Calculated properties

1. HF2⁻(aq) cleaving the Ge-Ge bond of Ge(OH)-Ge at a corner of a ten-atom germanium cluster capped with H modelling a (111) surface, 3 further explicit waters, etchant at 1 mol/L, associative path: ωB97M-V/SMD//B3LYP-D4 (remark: this method missed its lab check; no saddle was found, so a constrained structure stands in for it) electronic energy of the second transition state relative to the separated reactants, Ge-Ge breaks and H transfer 53.5 kJ mol⁻¹